Formula	Space group	System	Functional	Remark	Result
wurtzite gallium nitride	-	Pb_Ga, charge +1, atom: Ga with 4 N at 1.93 to 1.96 Å, 3.3 Å from the defect	r2SCAN ΔSCF	such values missed their lab check, which had only other elements	Ga 2p BE shift vs. pristine crystal 0.43 eV; initial-state component of the gallium 2p XPS chemical shift, referenced to the defect-free host 0.45 eV; final-state contribution to the Ga 2p core-level shift relative to the perfect crystal -0.02 eV
amorphous Ga-Zn-O with Ga:Zn = 5:1	-	Ga atom (neighbours O at 1.80, 1.82 and 1.83 Å; H at 1.58 Å; nearest metal Ga at 3.06 Å; 1.58 Å from the defect) at an O vacancy with one H 4.0 Å away (charge +1; as H on metal; the missing O was bonded to 3 Ga; the metals nearest to the vacant site are Ga at 1.7 Å, Ga at 2.1 Å, Ga at 2.4 Å, Ga at 3.0 Å and Ga at 3.4 Å)	r2SCAN ΔSCF	not checked against measurements; a learned potential made the glass; includes a lasting rearrangement of the glass; without the cell's charged background, about 0.2 eV higher per unit of positive charge	E_B(Ga 2p) − ⟨E_B(Ga 2p, defect-free film)⟩ 0.22 eV
amorphous Ga-Zn-O with Ga:Zn = 1:1	-	Ga atom (with a share of the trapped electrons; neighbours O at 1.87, 1.93 and 1.97 Å; nearest metal Ga at 2.58 Å; 2.96 Å from the defect) at interstitial H (charge -1; as a hydroxyl; nearest metals Zn at 2.6 Å, Ga at 2.6 Å, Zn at 2.7 Å, Zn at 2.8 Å and Ga at 2.9 Å)	HSE06 ΔSCF on r2SCAN geometries	not checked against measurements; a learned potential made the glass; metals trap two of the electrons; without the cell's charged background, about 0.2 eV higher per unit of positive charge	E_B(Ga 2p) − ⟨E_B(Ga 2p, defect-free film)⟩ -0.36 eV
SiO2 on polar-face GaN	-	Ga atom (bonded to 3 N at 1.92 to 1.94 Å and 1 O at 2.01 Å; bonded to the added O; 0.8 Å into the GaN from the interface at the Ga face (0001) of GaN) at a Ga dangling bond (backed by three N) with added OH (charge 0; 0.4 Å into the amorphous SiO2 from the interface at the Ga face (0001) of GaN) in a stack	HSE06 ΔSCF	atoms' shifts narrowly missed their lab check; one small model of the interface	Ga 2p BE shift vs. the same atom without the defect 1.11 eV
amorphous In-Ga-Zn-O (In:Ga:Zn = 1:3:2)	-	Ga atom (with a share of the trapped electrons; neighbours O at 1.86, 1.87 and 1.92 Å; nearest metal Zn at 2.62 Å; 1.54 Å from the defect) at an O vacancy (charge 0; the missing O was bonded to 2 Ga and 1 Zn; nearest metals Ga at 1.5 Å, Ga at 1.5 Å, Zn at 2.0 Å, Ga at 2.9 Å and Zn at 3.5 Å)	LAK ΔSCF on r2SCAN geometries	not checked against measurements; a learned potential made the glass	E_B(Ga 2p) − ⟨E_B(Ga 2p, defect-free film)⟩ 0.07 eV
amorphous In-Ga-Zn-O (In:Ga:Zn = 3:2:1)	-	Ga atom (neighbours O at 1.80, 1.81, 1.91 and 2.08 Å; nearest metal Ga at 3.08 Å; 2.22 Å from the defect) at an O vacancy (charge +2; the missing O was bonded to 1 In, 1 Ga and 1 Zn; nearest metals Ga at 2.2 Å, In at 2.5 Å, Zn at 2.6 Å, In at 3.1 Å and Ga at 3.5 Å)	r2SCAN ΔSCF	not checked against measurements; a learned potential made the glass; without the cell's charged background, about 0.2 eV higher per unit of positive charge	E_B(Ga 2p) − ⟨E_B(Ga 2p, defect-free film)⟩ 0.85 eV
zinc-blende gallium phosphide	F-43m, no. 216	Pt_Ga, charge -3, atom: Ga with 4 P at 2.30 to 2.39 Å, 3.8 Å from the defect	HSE06 ΔSCF on r2SCAN geometries	such values missed their lab check, which had only other elements; one k-point can split like atoms by about 0.3 eV	Ga 2p BE shift vs. pristine crystal -1.10 eV
amorphous In-Ga-Zn oxide (In:Ga:Zn = 2:1:2)	-	Ga atom (neighbours O at 1.90, 1.91, 1.93, 1.94 and 2.04 Å; nearest metal Zn at 3.06 Å), defect-free, quenched sample 7	r2SCAN ΔSCF	not checked against measurements; a learned potential made the glass	E_B(Ga 2p) − ⟨E_B(Ga 2p, defect-free film)⟩ -0.39 eV
amorphous In-Ga-Zn-O (In:Ga:Zn = 5:1:6)	-	Ga atom (neighbours O at 1.82, 1.85, 1.86 and 1.87 Å; nearest metal Zn at 2.94 Å), pristine structure from quench run 7	LAK ΔSCF on r2SCAN geometries	not checked against measurements; a learned potential made the glass	E_B(Ga 2p) − ⟨E_B(Ga 2p, defect-free film)⟩ -0.08 eV
Si3N4 on polar-face Al0.25Ga0.75N	-	Ga atom (bonded to 3 N at 1.95 to 2.02 Å; 1.8 Å from the defect's centre; 4.0 Å into the Al0.25Ga0.75N from the interface at the N face (000-1) of Al0.25Ga0.75N) at an N vacancy (charge -1; 3.3 Å into the Al0.25Ga0.75N from the interface at the N face (000-1) of Al0.25Ga0.75N) in a stack	HSE06 ΔSCF	atoms' shifts narrowly missed their lab check; one small model of the interface	Ga 2p BE shift vs. the same atom without the defect -0.42 eV
CuAu-I ordered In0.5Ga0.5As	P-4m2, no. 115	(Te_As–C_As) defect complex, In and Ga in alternate (001) planes (the real alloy is mostly random), charge 0, atom: Ga with 1 C at 2.00 Å, 2 As at 2.51 Å and 1 Te at 2.85 Å, 2.0 Å from the defect	HSE06 ΔSCF on r2SCAN geometries	such values missed their lab check, which had only other elements; one k-point can split like atoms by about 0.3 eV	Ga 2p BE shift vs. pristine crystal 0.10 eV
amorphous Ga-Zn oxide (Ga:Zn = 1:2)	-	Ga atom (with a share of the trapped electrons; neighbours O at 1.84, 1.89 and 1.96 Å; nearest metal Zn at 2.52 Å; 1.59 Å from the defect) at an O vacancy holding one H (charge -1; as H on metal; the missing O was bonded to 1 Ga and 2 Zn; nearest metals Zn at 1.4 Å, Ga at 1.6 Å, Zn at 2.3 Å, Zn at 3.2 Å and Zn at 3.3 Å)	HSE06 ΔSCF on r2SCAN geometries	not checked against measurements; a learned potential made the glass; metals trap two of the electrons, and in HSE06 such forms are almost never as stable as charge +1; without the cell's charged background, about 0.2 eV higher per unit of positive charge	E_B(Ga 2p) − ⟨E_B(Ga 2p, defect-free film)⟩ -1.07 eV
amorphous In-Ga-Zn-O (In:Ga:Zn = 2:1:1)	-	Ga atom (neighbours O at 1.80, 1.83, 1.86 and 1.87 Å; nearest metal Zn at 3.13 Å; 2.27 Å from the defect) at interstitial H (charge +1; as a hydroxyl; nearest metals Ga at 2.3 Å, In at 2.6 Å, In at 2.8 Å, Ga at 3.1 Å and In at 3.2 Å)	LAK ΔSCF on r2SCAN geometries	not checked against measurements; a learned potential made the glass; includes a lasting rearrangement of the glass; without the cell's charged background, about 0.2 eV higher per unit of positive charge	E_B(Ga 2p) − ⟨E_B(Ga 2p, defect-free film)⟩ -0.05 eV
amorphous Ga2O3 (a-Ga2O3)	-	Ga atom (neighbours O at 1.83, 1.84, 1.88 and 1.91 Å; nearest metal Ga at 3.06 Å; 2.39 Å from the defect) at interstitial H (charge +1; as a hydroxyl; nearest metals Ga at 2.3 Å, Ga at 2.4 Å, Ga at 2.7 Å, Ga at 2.7 Å and Ga at 3.0 Å)	LAK ΔSCF on r2SCAN geometries	not checked against measurements; a learned potential made the glass; without the cell's charged background, about 0.2 eV higher per unit of positive charge	E_B(Ga 2p) − ⟨E_B(Ga 2p, defect-free film)⟩ 0.59 eV
amorphous In-Ga-Zn-O (In:Ga:Zn = 5:1:3)	-	Ga atom (neighbours O at 1.80, 1.85, 1.87 and 1.89 Å; nearest metal Ga at 3.25 Å; 2.45 Å from the defect) at interstitial H (charge +1; as a hydroxyl; nearest metals In at 2.5 Å, Ga at 2.5 Å, Zn at 2.9 Å, In at 2.9 Å and In at 3.1 Å)	LAK ΔSCF on r2SCAN geometries	not checked against measurements; a learned potential made the glass; includes a lasting rearrangement of the glass; without the cell's charged background, about 0.2 eV higher per unit of positive charge	E_B(Ga 2p) − ⟨E_B(Ga 2p, defect-free film)⟩ 0.32 eV
amorphous In-Ga oxide (In:Ga = 1:1)	-	Ga atom (with a share of the trapped electrons; neighbours O at 1.85, 1.89 and 1.96 Å; nearest metal In at 2.63 Å; 1.43 Å from the defect) at an O vacancy (charge 0; the missing O was bonded to 1 In and 2 Ga; nearest metals Ga at 1.4 Å, In at 1.9 Å, Ga at 2.2 Å, In at 3.6 Å and Ga at 3.7 Å)	r2SCAN ΔSCF	not checked against measurements; a learned potential made the glass	E_B(Ga 2p) − ⟨E_B(Ga 2p, defect-free film)⟩ -0.33 eV
pseudomorphic Al0.25Ga0.75N layer on a GaN(0001) substrate	-	Ga atom (bonded to 4 N at 1.91 to 1.96 Å; 3.7 Å from the defect's centre; 3.6 Å into the Al0.25Ga0.75N from the interface at the N face (000-1) of GaN) at interstitial H (charge -1; 0.3 Å into the Al0.25Ga0.75N from the interface at the N face (000-1) of GaN) in a stack	r2SCAN ΔSCF on HSE06 geometries	atoms' shifts narrowly missed their lab check; one small model of the interface; the alloy is an ordered stand-in; includes this model's interface dipole	Ga 2p XPS peak shift towards higher binding energy from the mean peak position inside defect-free GaN -0.38 eV
amorphous In-Ga-O with In:Ga = 1:2	-	Ga atom (neighbours O at 1.83, 1.84 and 1.86 Å; H at 1.63 Å; nearest metal Ga at 2.84 Å; 1.63 Å from the defect) at an O vacancy holding one H (charge +1; as H on metal; the missing O was bonded to 2 In and 2 Ga; nearest metals Ga at 1.9 Å, In at 2.1 Å, In at 2.3 Å, Ga at 2.5 Å and Ga at 3.7 Å)	r2SCAN ΔSCF	not checked against measurements; a learned potential made the glass; the structure isn't a minimum in HSE06; without the cell's charged background, about 0.2 eV higher per unit of positive charge	E_B(Ga 2p) − ⟨E_B(Ga 2p, defect-free film)⟩ 0.27 eV
Al2SiO5 on GaN(0001)	-	Ga atom (bonded to 4 N at 1.93 to 1.99 Å; 3.4 Å from the defect's centre; 4.2 Å into the GaN from the interface at the N face (000-1) of GaN) at interstitial H (charge +1; 5.4 Å into the GaN from the interface at the N face (000-1) of GaN) in a stack	PBEsol ΔSCF on HSE06 geometries	atoms' shifts narrowly missed their lab check; one small model of the interface	Ga 2p BE shift vs. the same atom without the defect 0.36 eV; initial-state contribution to the Ga 2p core-level shift relative to the same atom without the defect 0.36 eV; Ga 2p chemical shift due to final-state effects, relative to the same atom in the defect-free system 0.00 eV
amorphous In-Ga-Zn-O (In:Ga:Zn = 1:4:1)	-	Ga atom (with a share of the trapped electrons; neighbours O at 1.96, 2.01 and 2.03 Å; nearest metal Ga at 3.11 Å; 1.55 Å from the defect) at an O vacancy (charge 0; the missing O was bonded to 1 In and 3 Ga; nearest metals Ga at 1.5 Å, Ga at 2.0 Å, Ga at 2.4 Å, In at 2.5 Å and Ga at 3.2 Å)	HSE06 ΔSCF on r2SCAN geometries	not checked against measurements; a learned potential made the glass	E_B(Ga 2p) − ⟨E_B(Ga 2p, defect-free film)⟩ -0.85 eV
amorphous Ga-Zn-O with Ga:Zn = 2:1	-	Ga atom (neighbours O at 1.83, 1.83, 1.83 and 1.89 Å; nearest metal Zn at 2.73 Å; 3.57 Å from the defect) at interstitial H (charge +1; as a hydroxyl; nearest metals Ga at 2.2 Å, Ga at 2.4 Å, Ga at 2.6 Å, Ga at 3.1 Å and Zn at 3.3 Å)	HSE06 ΔSCF on r2SCAN geometries	not checked against measurements; a learned potential made the glass; without the cell's charged background, about 0.2 eV higher per unit of positive charge	E_B(Ga 2p) − ⟨E_B(Ga 2p, defect-free film)⟩ -0.14 eV
amorphous In-Ga oxide (In:Ga = 1:5)	-	Ga atom (with a share of the trapped electrons; neighbours O at 1.86, 1.88 and 1.91 Å; nearest metal Ga at 2.38 Å; 1.92 Å from the defect) at an O vacancy holding one H (charge -1; as H on metal; the missing O was bonded to 3 Ga; nearest metals Ga at 1.4 Å, Ga at 1.9 Å, Ga at 2.0 Å, Ga at 3.2 Å and Ga at 3.5 Å)	HSE06 ΔSCF on r2SCAN geometries	not checked against measurements; a learned potential made the glass; metals trap two of the electrons, and in HSE06 such forms are almost never as stable as charge +1; without the cell's charged background, about 0.2 eV higher per unit of positive charge	E_B(Ga 2p) − ⟨E_B(Ga 2p, defect-free film)⟩ -0.90 eV
amorphous In-Ga-O with In:Ga = 2:1	-	Ga atom (neighbours O at 1.84, 1.86, 1.96 and 2.03 Å; H at 1.75 Å; nearest metal In at 2.97 Å; 1.75 Å from the defect) at an O vacancy holding one H (charge +1; as H on metal; the missing O was bonded to 2 In and 2 Ga; nearest metals Ga at 2.0 Å, In at 2.0 Å, In at 2.2 Å, Ga at 2.5 Å and Ga at 3.7 Å)	r2SCAN ΔSCF	not checked against measurements; a learned potential made the glass; without the cell's charged background, about 0.2 eV higher per unit of positive charge	E_B(Ga 2p) − ⟨E_B(Ga 2p, defect-free film)⟩ -0.04 eV
a-SiO2 on a-InGaZnO4	-	Ga atom (bonded to 4 O at 1.81 to 1.89 Å; 1.8 Å from the defect's centre; 4.4 Å into the amorphous InGaZnO4 from the interface) at a Ga vacancy with added 3 H (charge 0; 3.0 Å into the amorphous InGaZnO4 from the interface) in a stack	PBEsol ΔSCF on HSE06 geometries	atoms' shifts narrowly missed their lab check; one small model of the interface; includes a wider rearrangement of the stack; an unsure alignment; atoms move off their sites	Ga 2p BE shift vs. the same atom without the defect 0.37 eV; initial-state contribution to the Ga 2p core-level shift relative to the same atom without the defect 0.33 eV; Ga 2p chemical shift due to final-state effects, relative to the same atom in the defect-free system 0.04 eV
pseudomorphic Al0.25Ga0.75As layer on a GaAs(001) substrate	-	Ga atom (bonded to 1 Ga at 2.37 Å and 3 As at 2.48 to 2.50 Å; bonded to the added Ga; 6.3 Å into the Al0.25Ga0.75As from the interface) at Ga on As's site (charge -2; 5.0 Å into the Al0.25Ga0.75As from the interface) in a stack	HSE06 ΔSCF	atoms' shifts narrowly missed their lab check; one small model of the interface; the alloy is an ordered stand-in; includes this model's interface dipole	Ga 2p XPS peak shift towards higher binding energy from the mean peak position inside defect-free GaAs -1.25 eV
a-HfO2 on a-InGaZnO4	-	Ga atom (bonded to 3 O at 1.83 to 1.94 Å and 1 In at 2.64 Å; 2.3 Å from the defect's centre; 6.8 Å into the amorphous InGaZnO4 from the other interface) at an O vacancy with added 2 H (charge +2; 5.1 Å into the amorphous InGaZnO4 from the interface) in a stack	HSE06 ΔSCF	atoms' shifts narrowly missed their lab check; one small model of the interface; includes a wider rearrangement of the stack; the passivant doesn't stay bonded at the defect	Ga 2p BE shift vs. the same atom without the defect 0.27 eV
cubic gallium arsenide	-	Au_i, charge +1, atom: Ga with 4 As at 2.40 to 2.68 Å and 1 Au at 2.54 Å, 2.5 Å from the defect	r2SCAN ΔSCF	such values missed their lab check, which had only other elements; one k-point can split like atoms by about 0.3 eV	Ga 2p BE shift vs. pristine crystal 0.37 eV; initial-state component of the gallium 2p XPS chemical shift, referenced to the defect-free host 0.41 eV; final-state contribution to the Ga 2p core-level shift relative to the perfect crystal -0.04 eV
amorphous In-Ga-Zn oxide (In:Ga:Zn = 2:3:1)	-	Ga atom (with a share of the trapped electrons; neighbours O at 1.83, 1.91 and 1.94 Å; nearest metal Ga at 2.43 Å; 2.36 Å from the defect) at an O vacancy holding one H (charge -1; as H on metal; the missing O was bonded to 2 In and 1 Ga; nearest metals In at 1.6 Å, Ga at 2.4 Å, In at 2.4 Å, Ga at 2.8 Å and Zn at 3.1 Å)	HSE06 ΔSCF on r2SCAN geometries	not checked against measurements; a learned potential made the glass; metals trap two of the electrons, and in HSE06 such forms are almost never as stable as charge +1; without the cell's charged background, about 0.2 eV higher per unit of positive charge	E_B(Ga 2p) − ⟨E_B(Ga 2p, defect-free film)⟩ -0.36 eV
amorphous In-Ga-Zn-O (In:Ga:Zn = 1:1:2)	-	Ga atom (with a share of the trapped electrons; neighbours O at 1.85 and 1.86 Å; nearest metal In at 2.76 Å; 2.73 Å from the defect) at an O vacancy (charge 0; the missing O was bonded to 1 In and 2 Zn; nearest metals Zn at 1.9 Å, Zn at 2.0 Å, Ga at 2.7 Å, In at 2.7 Å and Zn at 3.5 Å)	HSE06 ΔSCF on r2SCAN geometries	not checked against measurements; a learned potential made the glass	E_B(Ga 2p) − ⟨E_B(Ga 2p, defect-free film)⟩ 0.15 eV
amorphous In-Ga-Zn-O (In:Ga:Zn = 4:1:1)	-	metal with a share of the trapped electrons at an O vacancy (charge 0)	HSE06 ΔSCF on r2SCAN geometries	not checked against measurements; a learned potential made the glass; some sites aren't minima in HSE06	mean shift in Ga 2p core-electron binding energy (ΔCEBE) across 8 sites where the atom is gallium, measured from that element's average in the defect-free film -0.42 eV; Ga 2p BE shift vs. the defect-free film's Ga mean (lowest of 8 Ga sites) -0.94 eV; highest Ga 2p core-level shift among 8 Ga sites, relative to the mean Ga 2p binding energy of the defect-free film -0.10 eV; 1-sigma scatter of the Ga 2p core-electron binding energy shift (ΔCEBE) across 8 sites where the atom concerned is gallium 0.27 eV
bixbyite indium oxide	-	(Mo_In–Ga_In) defect complex, charge +3, on the In site with 6 O at 2.13 to 2.23 Å, atom: Ga with 5 O at 1.94 to 2.06 Å, part of the defect	PBEsol ΔSCF on r2SCAN geometries	such values missed their lab check, which had only other elements	Ga 2p binding energy minus that of gallium substituting for indium in charge state 0 1.07 eV
amorphous In-Ga-Zn-O (In:Ga:Zn = 1:3:6)	-	Ga atom (with a share of the trapped electrons; neighbours O at 1.87, 1.89 and 2.01 Å; nearest metal Zn at 2.66 Å; 1.46 Å from the defect) at an O vacancy with one H 2.3 Å away (charge -1; as H on metal; the missing O was bonded to 1 Ga and 3 Zn; the metals nearest to the vacant site are Ga at 1.5 Å, Zn at 1.7 Å, Zn at 1.7 Å, Zn at 2.6 Å and In at 3.4 Å)	r2SCAN ΔSCF	not checked against measurements; a learned potential made the glass; metals trap two of the electrons, and in HSE06 such forms are almost never as stable as charge +1; without the cell's charged background, about 0.2 eV higher per unit of positive charge	E_B(Ga 2p) − ⟨E_B(Ga 2p, defect-free film)⟩ -0.43 eV